Simulation summary

Au3RbSi in R3, #146, Pb(Si) center, 1-in-7 replacement by HSE06 hybrid DFT -> substitution energy E_sub 0.55 eV
MoW2(1 1 0) surface in I4/mmm, #139, 11.1 Å thick layer by PET-OMAD-S (machine-learned potential) -> surface energy γ 3.34 J/m²